DFT results

| crystal | space group | system | theory | remark | result |
|---|---|---|---|---|---|
| a regular Al-O bond near the interface of amorphous Al2O3 on SnO(001) | - | 1.5 Å into the amorphous Al2O3 from interface 1, total charge 0, reaction: Al-O + H2 → Al-H + H-O | RPBE | one path at one site in one model; not checked against measurements | EIS relative to neutral site + H2(g) 0.72 eV; transition-state energy relative to the isolated neutral site and gas-phase H2 1.13 eV; ΔEFS vs. neutral site + H2(g) 0.61 eV |
| clean (0001) surface of titanium | - | surface Ti atom (bonded to 9 Ti, and to Cl of the adsorbate; 0.1 Å below the adsorbate-free surface's top heavy atom; one of 4 alike) beside reacted HfCl4 (split into Cl2Hf (on Ti) and 2 × Cl (on Ti)), adsorbed at an areal density of 0.84/nm² | PBEsol ΔSCF on r²SCAN+rVV10 geometries | its lab check passed, but had no case like this; other products may be lower | Ti 2p3/2 core-level binding energy (CLBE, Fermi-level reference, aligned to one measured peak) 453.73 eV; Ti 2p3/2 binding energy shift relative to the substrate peak 0.00 eV |
| Al7BN8 | #8 | substitutional barium impurity at the aluminum site, ordered compound, not a random alloy, Wyckoff site 4b, 4 × N at d_avg = 1.90 Å | DD-RSH-CAM | a lower state may be missing; this method missed its lab check | max. stable charge state q 3 e; minimum stable charge state -1 e |
| amorphous Ga-Zn-O with Ga:Zn = 5:1 | - | Ga atom (bonded to 5 O; 3.70 Å from the defect) at interstitial H (charge -1; as H on metal; nearest metals Ga at 1.5 Å, Zn at 2.0 Å, Ga at 3.0 Å, Ga at 3.3 Å and Ga at 3.3 Å) | HSE06 on r²SCAN geometries | such values missed their lab check; a learned potential made the glass; usually not the lowest form at this charge; includes a lasting rearrangement of the glass; the sign means little, as η is near 1 | ⁷¹Ga quadrupole coupling C_Q (eQV_zz/h) -8.8 MHz |
| clean (111)-oriented Cu2O surface | - | C atom (in C8H21N2Si; bonded to 3 H and C; one of 4 alike) of reacted SiH2(NEt2)2 (split into C8H21N2Si (on Cu and O) and H (on Cu)), adsorbed at an areal density of 0.81/nm² | r²SCAN ΔSCF on r²SCAN+rVV10 geometries | not checked against measurements; another termination may be more stable; the surface is metastable, as it has a lower form; includes a rearrangement of the slab; other products may be lower | ΔEB(C 1s) versus C bonded to 3 H and C in H2Si(NEt2)2 vapour 0.34 eV; initial-state part of the C 1s shift (relative to C bonded to 3 H and C in gaseous SiH2(NEt2)2) 1.37 eV; final-state (screening) part of the C 1s shift (relative to C bonded to 3 H and C in gaseous SiH2(NEt2)2) -1.03 eV |
| reaction of the OH⁻ anion with Si(OH)2F–OSiH3 (model compound for SiO2) that cleaves the Si–O linkage in water | - | 6 added explicit waters, c(etchant) = 1 mol/L, along the associative path | ωB97M-V/C-PCM//B3LYP-D4 | this method missed its lab check | Gibbs free energy of activation ΔG‡ at 25 °C for the greatest climb from the reactants or any previously reached minimum 57.0 kJ mol⁻¹; log10 of the reaction rate per bond in 1/s from the Eyring equation at 25 °C with 1 M etchant 2.8 |
| amorphous In-Zn-O with In:Zn = 5:1 | - | O atom (bonded to 4 In; 3.79 Å from the defect) at interstitial H (charge +1; as a hydroxyl; nearest metals In at 2.6 Å, In at 2.7 Å, In at 2.8 Å, In at 2.9 Å and In at 3.0 Å) | HSE06 on r²SCAN geometries | such values missed their lab check; a learned potential made the glass | ¹⁷O quadrupole coupling constant (C_Q) -3.44 MHz |
| amorphous HfO2 with 6.7 F per nm² | - | Cl atom (bonded to Ti; Cl-Ti 2.19 Å) of intact adsorbed TiCl4, coverage 0.84 per nm² | PBEsol ΔSCF on r²SCAN+rVV10 geometries | its lab check passed, but had no case like this; one small patch, and a learned potential made the glass; the surface is metastable, as it has a lower form; a bond of the surface opens | Cl 2p3/2 binding energy (referenced to the vacuum level of the adsorbate-free surface, calibrated to one measured line) 204.15 eV |
| hydroxylated α-cristobalite SiO2(101) (single silanols, 4.9 OH/nm²) | - | band of the O-H stretch of hydrogen-bonded OH bonded to Si (the higher in wavenumber of 2 such; one mode per cell) at the reacting site before the step Sn-O-H* + HfCl4 → Sn-O-HfCl3* + HCl (earlier: SnCl4 binds at O-H and loses Cl as HCl, then H2O replaces the grafted group's Cl with OH, releasing HCl (three times)), cell area 1.6 nm² | rev-vdW-DF2 | not checked against measurements | surface-normal component of the infrared intensity per cell 280 km/mol |
| ruthenium metal (Ru) | #194 | Ti-H pair (Ti on Ru's site and interstitial H), supercell, N_sites = 96 | DFT-r2SCAN | - | Ti–H interatomic distance (most energetically favourable geometry identified) 1.98 angstrom |
| bare β-Ga2O3(010) | - | O atom (bonded to C, and to 2 Ga of the surface) of intact adsorbed HCOOH, coverage 0.73 per nm² | PBEsol ΔSCF on r²SCAN+rVV10 geometries | not checked against measurements; the surface is metastable, as it has a lower form; at best metastable, as a reacted form is lower; a bond of the surface opens | O 1s BE shift (reference: O attached to C in HCOOH vapor) -1.44 eV |
| Ga7AlAs8 | #216 | substitutional platinum impurity at the gallium site, ordered alloy, Wyckoff position 4a, coordinated by 4 As at an average distance of 2.46 Å, chemical potentials referenced to the elemental phases | r²SCAN with HSE06 band edges | not checked against measurements | formation energy ΔEf with the Fermi level at the center of the bandgap 1.90 eV; equilibrium charge state for a mid-gap Fermi level 0.00 e |
| the aqueous cleavage of the Si-H bond of Si(SiH3)F2-H (a cluster model of silicon) by OH⁻ with N(CH3)4⁺ | - | 3 further explicit waters, etchant at 1 mol/L, its parts already together, an alternative to the lowest path found, associative path | ωB97M-V/SMD//B3LYP-D4 | this method missed its lab check; rough, as a constrained structure stands in for a saddle | Gibbs free energy of activation ΔG‡ at 25 °C for the greatest climb from the reactants or any previously reached minimum 76.3 kJ mol⁻¹ |
| Mo(NH2)(CO)4* → Mo(NH2)(CO)3* + CO* on the Mo/N-terminated β-Mo2N(001) surface | - | - | r²SCAN+rVV10//rev-vdW-DF2 | this method puts whole depositions too far uphill; a ligand is bound by another atom than usual | reaction energy with each species adsorbed separately 0.12 eV |
| zincblende gallium antimonide | - | substitutional oxygen impurity at the antimony site, charge +1, C3v symmetry, local vibrational mode: the 3rd highest of 3, in a phonon gap | DFT-r2SCAN | - | proportion of the vibrational mode's kinetic energy localised on the oxygen of the defect 0.13; largest single-atom fractional contribution to the mode kinetic energy among the 3 Ga neighbors 2.03 Å away from the O of the defect 0.09; 2nd highest kinetic energy distribution (KED) fraction among the 3 gallium atoms 2.03 Å from the defect's oxygen 0.09; fraction of the mode's kinetic energy on a Ga atom 2.03 Å from the defect's O atom (3rd largest fraction among 3 such atoms) 0.09 |
| H at an interstitial site in amorphous Sn-Zn oxide (Sn:Zn = 2:1 at. ratio) | - | 12 electron-trapping sites sampled, Fermi level at the CBM | DFT-r2SCAN | a learned potential made the glass; not checked against measurements | share of sites most stable in charge state +1 100 % |
| amorphous In-Zn-O with In:Zn = 2:1 | - | In atom (with a share of the trapped electrons; neighbours O at 2.06, 2.14 and 2.16 Å; nearest metal Zn at 2.99 Å; 1.23 Å from the defect) at an O vacancy (charge 0; the missing O was bonded to 3 In and 1 Zn; nearest metals In at 1.2 Å, In at 2.2 Å, In at 2.4 Å, Zn at 2.6 Å and In at 3.6 Å) | LAK ΔSCF on r²SCAN geometries | not checked against measurements; a learned potential made the glass; it may ionize in a larger cell | EB(In 3d) − ⟨EB(In 3d, defect-free film)⟩ -0.57 eV |
| reaction Al(CH3)3* → Al(CH3)2* + CH3* on Al/Ni-terminated NiAl(110) precovered with 3.0 (EtCp) per nm² | - | surface cell area 1.64 nm² | r²SCAN+rVV10//rev-vdW-DF2 | this method puts whole depositions too far uphill; it may split as it lands | reaction energy with each species adsorbed separately 0.66 eV |
| low-density amorphous InGaZnO4 (5.53 g/cm³) | - | O atom (neighbours In at 2.16 Å (which has 6 O), Zn at 2.21 Å (5 O), In at 2.24 Å (4 O), In at 2.25 Å (6 O); 3.24 Å from the defect) at an O vacancy holding one H (charge 0; as H on metal; the missing O was bonded to 1 In, 1 Ga and 1 Zn; nearest metals Ga at 1.7 Å, Zn at 2.2 Å, In at 2.6 Å, Zn at 3.1 Å and Zn at 3.5 Å) | LAK on r²SCAN geometries | not checked against measurements; a learned potential made the glass; this form is never the stable one in HSE06 | ¹⁷O Fermi contact term -50.6 MHz; smallest-magnitude ¹⁷O A-tensor principal component -39.1 MHz; ¹⁷O hyperfine principal value (intermediate in magnitude) -39.6 MHz; largest-magnitude principal value of the ¹⁷O hyperfine tensor -73.0 MHz |
| amorphous In-Ga-Zn oxide (In:Ga:Zn = 2:1:2) | - | In atom (with a share of the trapped electrons; neighbours O at 2.16, 2.27, 2.27 and 2.36 Å; nearest metal In at 3.04 Å; 1.6 Å from the defect) at an O vacancy with one H 2.3 Å away (charge -1; as H on metal; the missing O was bonded to 2 In and 1 Zn; the metals nearest to the vacant site are In at 1.6 Å, In at 1.8 Å, Zn at 2.3 Å, Zn at 2.8 Å and Zn at 3.3 Å) | HSE06 ΔSCF on r²SCAN geometries | not checked against measurements; a learned potential made the glass; metals trap two of the electrons, and in HSE06 such forms are almost never as stable as charge +1; without the cell's charged background, about 0.2 eV higher per unit of positive charge | EB(In 3d) − ⟨EB(In 3d, defect-free film)⟩ -0.08 eV |
| (0001) face of wurtzite-structure ZnO after hydroxylation, carrying 5.6 OH bridges per nm² | - | Cl atom (in Cl5Si2; bonded to Si; one of 5 alike) of reacted Si2Cl6 (split into Cl5Si2 (on O) and Cl (on Zn)), adsorbed at an areal density of 0.92/nm² | PBEsol ΔSCF on r²SCAN+rVV10 geometries | not checked against measurements; the slab has an unscreened polarization field; other products may be lower | Cl 2p3/2 BE shift (reference: Cl attached to Si in Si2Cl6 vapor) -2.59 eV |
| Al6Re | #63 | oxygen in an interstitial position next to an aluminum-site vacancy, vacant Al 8f position | RPBE | not checked against measurements; only metastable, as the same atoms are lower as a pair | E_f − E_f,min for O sites, Al-rich limit bounded by zero native defect formation energy 1.41 eV; E_f − E_f,min for O sites, Re-rich limit bounded by zero native defect formation energy 0.99 eV; ΔEf relative to the most stable O site (midpoint chemical potentials) 1.20 eV |
| decomposition of adsorbed SiH(CH3)3 to adsorbed SiH(CH3)2 and adsorbed CH3 on Mo(110) with 10.7 preadsorbed F atoms per nm² | - | surface cell area 1.12 nm² | optB88-vdW//rev-vdW-DF2 | the same calculation in rev-vdW-DF2 missed its lab check on clean surfaces' barriers; the layer rearranges into a higher form than its reference, and a lower one may exist; the layer has a lower arrangement that the search missed; only an estimate, as no saddle converged | activation energy from the adsorbed reactant 1.59 eV |
| Al4Sb3As | #215 | argon in an interstitial position, ordered alloy, under the most favorable growth conditions for the defect, Δμ_Ar = 0 eV relative to the elemental phase | r²SCAN+rVV10 with HSE06 band edges | a lower state may be missing; not checked against measurements | charge-state +2 formation energy (EF at the VB maximum) 3.59 eV; charge-state +1 formation energy (EF at the VB maximum) 3.87 eV; charge-state 0 formation energy (EF at the VB maximum) 3.23 eV; formation energy ΔEf with the Fermi level at the center of the bandgap 3.23 eV |